| Compound | Symmetry | Functional | Remark | Maximum zone-center phonon frequency (no LO-TO splitting) [1/cm] |
|---|---|---|---|---|
| KLaO₂ | P6₃/mmc | PBE0 | without LO-TO splitting | 451 |